First-principles data

| crystal | symmetry | system | theory | highest power factor normalised by the relaxation time at 300 K [×10¹⁰ W/(m K² s)] | highest power factor normalised by the relaxation time at 600 K [×10¹⁰ W/(m K² s)] | highest power factor normalised by the relaxation time at 900 K [×10¹⁰ W/(m K² s)] |
|---|---|---|---|---|---|---|
| BaZn(BO3)F | P-6 | electrons | HSE06 with spin–orbit coupling | 2.9 | 8.0 | 14 |
| Ba4O8RhSb | Cmmm, #65 | electrons in the conduction band | HSE06 with spin–orbit coupling | 9.1 | 18 | 27 |